formula; space group; system; theory; remark; result
amorphous In-Ga-Zn oxide (In:Ga:Zn = 1:4:1); -; "Ga atom (with a share of the trapped electrons; neighbours O at 1.83, 1.98 and 2.03 Å; nearest metal In at 2.71 Å; 1.55 Å from the defect) at an O vacancy (charge 0; the missing O was bonded to 1 In and 2 Ga; nearest metals In at 1.2 Å, Ga at 1.6 Å, Ga at 3.2 Å, Ga at 3.3 Å and Ga at 3.4 Å)"; HSE06 ΔSCF on r²SCAN geometries; "not checked against measurements; a learned potential made the glass; includes a lasting rearrangement of the glass"; Ga 2p XPS binding energy shift vs. the mean over Ga atoms in the defect-free film -0.49 eV
hydroxylated wurtzite ZnO (10-10) with terminal OH, bridging OH and H2O densities of 3.0, 3.0 and 3.0 nm⁻² respectively; -; reaction O-H* + WF6 → O-WF5* + HF (first ligand exchange), 1.34 nm² cell; RPBE//r²SCAN+rVV10; not checked against measurements; reaction energy from separated reactants to separated products, best site found -0.29 eV
NbAl3; I4/mmm; D022 structure, in shear on (110) along [1-11], other stresses relaxed; PBEsol; the same calculation in r2SCAN missed its lab check; ideal shear strength (ISS) taken as the first peak in true stress 14.9 GPa
a-InGaZnO4 at a low density of 4.75 g/cm³; -; "O vacancy holding one H (charge 0; with one electron trapped on metals)"; LAK on r²SCAN geometries; "not checked against measurements; a learned potential made the glass; such forms are almost never the stable ones; some sites may ionize in a larger cell; some sites have a separate and much higher structure than the next lower charge's"; "square root of the second central moment of the full In, Ga and H EPR hyperfine pattern (mean over 25 sites) 466.3 mT; standard deviation σ of the entire electron paramagnetic resonance spectrum due to indium, gallium and hydrogen hyperfine splittings, smallest of 25 sites 10.3 mT; maximum standard deviation of the full EPR spectrum due to In, Ga and H hyperfine coupling among 25 sites 813.0 mT; spread in overall ESR rms width from combined In, Ga and H hfs (1σ over 25 sites) 276.7 mT"